| Compound | Symmetry | System | Functional | Result |
|---|---|---|---|---|
| Hf₂C | Fd3̄m, cubic | titanium substituting for hafnium, 1 in every 32 substituted | HSE06 | calculated gap between filled and empty levels 0.158 eV |
| La₂Pt₃NiAl₄ | P4̄m2, tetragonal | neutral platinum interstitial, 30-atom host supercell | r²SCAN | density of states within about 0.4 eV of the Fermi level 0.624 states/eV per atom |